Relaxed structures from a DFT study of C on Ge's site next to N on Ge's site in Ge (Fd-3m); at the measured lattice

They can include metastable forms, forms that only their symmetry keeps from distorting, and reference structures, such as a clean host or a free molecule. Many lattices were held, and may come from another functional. Learned potentials proposed many of the starting structures, and made any amorphous part.

A supercell with the defect (1 C, 214 Ge and 1 N atoms, charge -2, net moment 1 μB), relaxed in HSE06:
216
Lattice="-16.9712 0.0001 0 -0.0001 16.9732 0 0 0 -16.9735" pbc="T T T"
Ge -2.077 3.608 -16.368
Ge -16.339 6.321 -16.39
Ge -4.935 6.493 -16.435
Ge -16.274 0.719 -16.272
Ge -10.6 0.716 -16.269
Ge -4.946 0.71 -16.274
Ge -13.445 3.537 -16.271
Ge -7.758 3.561 -16.286
Ge -10.615 6.363 -16.267
Ge -13.44 9.189 -16.27
Ge -7.805 9.199 -16.259
Ge -10.615 12.026 -16.267
Ge -4.942 11.997 -16.282
Ge -16.207 12.069 -16.258
Ge -7.771 14.848 -16.269
Ge -13.422 14.876 -16.263
Ge -2.124 14.851 -16.265
Ge -1.919 9.328 -16.115
Ge -3.516 5.034 -14.974
Ge -12.021 2.127 -14.858
Ge -6.355 2.137 -14.866
Ge -0.733 2.157 -14.889
Ge -14.896 4.957 -14.904
Ge -9.186 4.956 -14.86
Ge -12.029 7.779 -14.854
Ge -6.359 7.783 -14.886
Ge -12.021 13.446 -14.851
Ge -6.357 13.423 -14.862
Ge -0.698 13.446 -14.855
Ge -14.852 16.278 -14.854
Ge -9.185 16.271 -14.857
Ge -3.536 16.273 -14.856
Ge -0.633 7.718 -14.824
Ge -14.836 10.613 -14.849
Ge -9.206 10.615 -14.845
Ge -3.51 10.651 -14.806
Ge -2.122 0.722 -13.451
Ge -16.273 3.538 -13.452
Ge -4.928 3.602 -13.509
Ge -13.461 6.361 -13.459
Ge -13.437 0.716 -13.439
Ge -7.773 0.717 -13.443
Ge -10.607 3.541 -13.444
Ge -7.77 6.373 -13.448
Ge -2.125 6.362 -13.445
Ge -16.249 9.197 -13.429
Ge -10.615 9.192 -13.433
Ge -4.946 9.19 -13.447
Ge -13.431 12.028 -13.429
Ge -7.777 12.019 -13.437
Ge -2.106 12.059 -13.402
Ge -4.949 14.848 -13.445
Ge -16.263 14.861 -13.435
Ge -10.602 14.858 -13.437
Ge -3.54 2.155 -12.058
Ge -14.852 2.13 -12.027
Ge -9.191 2.127 -12.03
Ge -0.714 4.945 -12.027
Ge -12.026 4.951 -12.033
Ge -6.353 4.958 -12.038
Ge -14.844 7.78 -12.017
Ge -9.186 7.782 -12.028
Ge -3.529 7.781 -12.028
Ge -12.021 10.61 -12.014
Ge -6.359 10.604 -12.026
Ge -0.703 10.607 -12.015
Ge -14.851 13.443 -12.017
Ge -9.186 13.441 -12.023
Ge -3.538 13.459 -12.004
Ge -12.021 16.273 -12.027
Ge -6.361 16.269 -12.031
Ge -0.71 16.277 -12.024
Ge -16.267 0.715 -10.607
Ge -10.606 0.712 -10.614
Ge -4.947 0.718 -10.622
Ge -13.441 3.543 -10.61
Ge -7.774 3.539 -10.616
Ge -2.128 3.534 -10.605
Ge -16.274 6.366 -10.609
Ge -10.607 6.37 -10.615
Ge -4.943 6.363 -10.609
Ge -13.439 9.193 -10.599
Ge -7.772 9.192 -10.604
Ge -2.122 9.19 -10.601
Ge -16.264 12.022 -10.6
Ge -10.602 12.024 -10.602
Ge -4.946 12.017 -10.606
Ge -13.435 14.857 -10.602
Ge -7.771 14.854 -10.608
Ge -2.117 14.866 -10.593
Ge -12.025 2.122 -9.201
Ge -6.36 2.123 -9.201
Ge -0.71 2.124 -9.186
Ge -14.858 4.952 -9.192
Ge -9.184 4.952 -9.196
Ge -3.533 4.952 -9.186
Ge -12.027 7.774 -9.194
Ge -6.356 7.776 -9.189
Ge -0.712 7.775 -9.184
Ge -14.86 10.602 -9.182
Ge -9.186 10.606 -9.189
Ge -3.534 10.605 -9.184
Ge -12.024 13.434 -9.188
Ge -6.358 13.434 -9.193
Ge -0.714 13.431 -9.186
Ge -14.858 16.268 -9.193
Ge -9.193 16.265 -9.198
Ge -3.539 16.278 -9.184
Ge -13.443 0.709 -7.78
Ge -7.774 0.704 -7.785
Ge -2.127 0.72 -7.757
Ge -16.278 3.546 -7.768
Ge -10.607 3.536 -7.788
Ge -4.949 3.53 -7.774
Ge -13.45 6.368 -7.774
Ge -7.761 6.358 -7.763
Ge -2.125 6.359 -7.752
Ge -16.278 9.188 -7.756
Ge -10.614 9.192 -7.784
Ge -4.938 9.176 -7.76
Ge -13.442 12.019 -7.774
Ge -7.773 12.022 -7.773
Ge -2.117 12.002 -7.755
Ge -16.269 14.845 -7.778
Ge -10.606 14.847 -7.774
Ge -4.947 14.838 -7.766
Ge -14.857 2.122 -6.369
Ge -9.193 2.12 -6.373
Ge -12.029 4.945 -6.373
Ge -9.206 7.771 -6.379
Ge -12.027 10.602 -6.364
Ge -6.357 10.601 -6.358
Ge -14.858 13.434 -6.361
Ge -9.189 13.434 -6.359
Ge -12.028 16.262 -6.366
Ge -6.356 16.267 -6.365
Ge -0.711 16.258 -6.363
Ge -3.521 2.158 -6.329
Ge -6.325 4.948 -6.332
Ge -0.698 4.958 -6.323
Ge -14.88 7.76 -6.335
Ge -3.528 7.774 -6.31
Ge -0.744 10.561 -6.308
Ge -3.543 13.403 -6.335
Ge -16.272 0.704 -4.951
Ge -10.606 0.699 -4.952
Ge -13.444 3.535 -4.951
Ge -7.776 3.528 -4.954
Ge -10.62 6.363 -4.954
Ge -7.801 9.185 -4.974
Ge -10.612 12.017 -4.951
Ge -4.947 0.715 -4.948
Ge -2.158 3.607 -4.87
Ge -4.855 6.292 -4.863
Ge -16.336 6.427 -4.865
Ge -13.448 9.193 -4.95
Ge -4.929 11.949 -4.885
Ge -16.271 12.009 -4.945
Ge -13.441 14.845 -4.949
Ge -7.771 14.848 -4.95
Ge -2.127 14.84 -4.94
Ge -2.055 9.07 -4.83
Ge -9.222 4.926 -3.553
Ge -14.87 4.952 -3.559
Ge -6.433 7.696 -3.613
Ge -12.03 2.113 -3.544
Ge -6.356 2.129 -3.533
Ge -0.703 2.133 -3.549
Ge -12.031 7.778 -3.537
Ge -3.536 10.475 -3.456
Ge -14.868 10.593 -3.518
Ge -9.196 10.601 -3.539
Ge -12.023 13.434 -3.533
Ge -6.357 13.427 -3.535
Ge -0.727 13.403 -3.52
Ge -14.858 16.262 -3.54
Ge -9.185 16.265 -3.534
Ge -3.532 16.27 -3.533
Ge -3.265 5.148 -3.249
Ge -0.943 7.471 -3.225
Ge -4.89 3.579 -2.198
Ge -16.322 9.124 -2.191
Ge -13.459 0.716 -2.124
Ge -7.771 0.709 -2.124
Ge -2.123 0.721 -2.121
Ge -10.623 3.524 -2.122
Ge -16.323 3.594 -2.12
Ge -7.825 6.332 -2.141
Ge -13.454 6.361 -2.123
Ge -5.097 9.049 -2.124
Ge -10.616 9.191 -2.122
Ge -13.442 12.021 -2.126
Ge -7.788 12.025 -2.124
Ge -2.13 11.963 -2.083
Ge -16.275 14.845 -2.12
Ge -4.946 14.845 -2.122
Ge -10.612 14.858 -2.125
Ge -0.946 5.145 -1.009
Ge -6.342 4.954 -0.769
Ge -9.182 2.132 -0.713
Ge -3.55 2.147 -0.713
Ge -14.884 2.154 -0.724
Ge -12.028 4.952 -0.712
Ge -14.87 7.798 -0.721
Ge -9.201 7.775 -0.713
C -4.119 8.02 -0.651
Ge -12.028 10.611 -0.709
Ge -6.394 10.588 -0.718
Ge -0.59 10.643 -0.703
Ge -9.199 13.443 -0.707
Ge -3.531 13.429 -0.708
Ge -14.818 13.47 -0.711
Ge -12.018 16.286 -0.712
Ge -6.357 16.266 -0.71
Ge -0.712 16.269 -0.712
N -3.108 8.694 -0.425
